Simulation summary

r2SCAN gives neutral V_Cu in tetragonal YPt2Cu [P4/mmm] (cell size N_atoms = 32) a near-Fermi-level density of states (DOS, window half-width ≈ 0.4 eV) of 0.193 states/eV per atom.
SOGGA predicts that Au3Al2 [R-3m] has a near-Fermi-level density of states (DOS, window half-width ≈ 0.4 eV) of 0.334 states/eV per atom.
PBEsol gives cubic ordered TiMn4Al0.75Ga0.25 [P-43m] a near-Fermi-level density of states (DOS, window half-width ≈ 0.4 eV) of 1.241 states/eV per atom and a TiMn4Al–TiMn4Ga mixing energy (F-43m endmembers as reference) of -0.361 meV atom⁻¹.
WC predicts that tetragonal KHg4BiAs2 [P4mm] (remark: doubtful: it relaxed to a cell whose proportions differ from the given one's by over 8%) has a near-Fermi-level density of states (DOS, window half-width ≈ 0.4 eV) of 0.393 states/eV per atom and a KHg4Bi3–KHg4As3 mixing energy (P4/mmm endmembers as reference) of 18.94 meV atom⁻¹.
PBEsol gives Ge substituting for In (site 2 of 3) in Ca2AgIn8 [P4/mmm] (1 in 32) a near-Fermi-level density of states (DOS, window half-width ≈ 0.4 eV) of 0.432 states/eV per atom.
r2SCAN gives Ba substituting for Sr in SrLaCu2As2 [P-3m1] (1 in 4) a near-Fermi-level density of states (DOS, window half-width ≈ 0.4 eV) of 0.341 states/eV per atom.
PBEsol predicts that Ag substituting for In (12-fold site) in In2Au2Sn3 [I4mm] (1 in 10) has a near-Fermi-level density of states (DOS, window half-width ≈ 0.4 eV) of 0.394 states/eV per atom.
HSE06 gives orthorhombic W2Si [Fddd] a near-Fermi-level density of states (DOS, window half-width ≈ 0.4 eV) of 0.365 states/eV per atom.